Simulation summary

Hf₂MgLi₂N₄ (Pm, No. 6); r2SCAN; mean atomic volume: 11 Å3/atom
Pb13Bi10Te15 (Cm); r²SCAN+rVV10; mean atomic volume: 34 Å3/atom